r2SCAN+U run on Li4FeAsO6 (space group C2) finished: calculated VBM–CBM gap = 2.58 eV
r2SCAN+rVV10 run on (NH4)2C8O4F4 (space group C2/m) finished: electric field gradient V_zz at O = -12.5 ×10²¹ V/m², oxygen electric field gradient (EFG) asymmetry parameter = 0.56, abs(C_Q) for O = 7.76 MHz, highest O NQR frequency = 2.21 MHz, electric field gradient V_zz at N = -0.27 ×10²¹ V/m², nitrogen electric field gradient (EFG) asymmetry parameter = 0.64
r2SCAN run on ordered SrCuSb0.5P0.5 (space group #187) finished: shear modulus G = 38.0 GPa, tensile modulus = 94.4 GPa, ν = 0.24, density ρ = 5.36 g/cc, bulk modulus of elasticity = 59.1 GPa, universal anisotropy factor A_U = 0.19
r2SCAN shifted to the HSE06 gap run on potassium vanadium oxide KVO3 (space group #57) finished: refractive index at 589 nm for light polarized along a = 1.96, refractive index along the b axis at 589 nm = 1.97, refractive index for 589 nm light polarised parallel to the c-axis = 1.81; vs expt.: refractive index 1.901 (at 589 nm, greatest principal value), refractive index 1.72 (at 589 nm, least principal value)